DFT results

formula, symmetry, functional, result
Tl2GaAlTe4, I-42m, r²SCAN, magnetic moment 0.00 μB/atom
mullite-type Al4Bi2O9, -, r²SCAN, magnetic moment 0.00 μB/atom
rubidium cobalt oxide (RbCoO2), Cmcm, r²SCAN+rVV10, magnetic moment 0.00 μB/atom
SrPt2Al4Sn, P4mm, PBE, ΔHf -0.77 eV atom⁻¹
potassium lithium indium fluoride (K2LiInF6), R3, PBE0, ΔHf -2.81 eV atom⁻¹
magnesium hexafluorozirconate (MgZrF6), R-3, r²SCAN, bulk modulus K 11 GPa
HfPH, P63/mmc, PBE, magnetic moment 0.00 μB/atom
nickel cobalt manganese telluride (Ni3CoMn4Te4), P-43m, PBE, volume 17.8 Å^3/atom